First-principles data

Compound; Case; Functional; Remark; Coverage-induced shift of the transition-state energy from its clean-surface value, both relative to the gas phase [eV]
reaction Ru(dmbd)(CO)3* + O* → Ru(dmbd)(CO)2* + CO2* on Ru(0001) precovered with 7.5 O per nm²; 1.59 nm² cell, dmbd: 2,3-dimethylbutadiene; rev-vdW-DF2; "this method missed its lab check on clean surfaces' barriers; the barrier may be too high, as the path starts above the reactants' lowest state; only an estimate, as no saddle converged; the clean surface's cell may differ in width; the clean surface's value is doubtful"; 3.23
N₂H₄(ad) → NH₂NH(ad) + H(ad) on Cp/Mo(110) (Cp precoverage 2.3 × 10¹⁴ cm⁻²); 1.75 nm² cell; rev-vdW-DF2; "this method missed its lab check on clean surfaces' barriers; the barrier may be too high, as the path starts above the reactants' lowest state; the clean surface's cell may differ in width"; 0.45